{"compound": "BeAg2SiS4", "space_group": "I-4", "system": "on the lattice of BeAg2GeS4", "method": "DD-r2SCANH", "calculated band gap [eV]": 3.75}